{"formula": "CuVO3", "sg": "R3c", "case": "no spin", "xc": "r²SCAN+U", "formation energy from the elements [eV atom⁻¹]": -1.74}
{"formula": "trigonal ZrTe2", "sg": "P-3m1, trigonal", "xc": "DFT-r2SCAN", "elastic shear modulus [GPa]": 29, "modulus of elasticity [GPa]": 73}
{"formula": "monoclinic NaNbN2", "sg": "C2/c, monoclinic", "xc": "DFT-r2SCAN", "calculated density [g/cm³]": 4.92, "E_compound − E_competing phases [meV/atom]": -146, "cohesive energy [eV atom⁻¹]": 5.27}
{"formula": "alpha-Hg", "sg": "R-3m, rhombohedral", "case": "(10-14) face", "xc": "r²SCAN+rVV10", "vacuum work function [eV]": 4.46, "measured": "Hg (solid, R-3m): work function = 4.43 eV (polycrystal, 173 K)"}